Simulation summary

Task: estimate the r2SCAN result for orthorhombic Ga₅Ni₂Ba (Immm).
Answer: ρ 6.89 g/cm3, ΔE vs. competing phases 29 meV per atom, cohesion energy 3.65 eV/atom and electronic density of states at the Fermi level N(E_F) 0.28 per eV per atom

Q: What does r2SCAN give for monoclinic WNa₃KO₅ (C2/m)?
A: The ρ is 4.24 g/cm3, the ΔE vs. competing phases is 1 meV per atom and the cohesion energy is 4.79 eV/atom.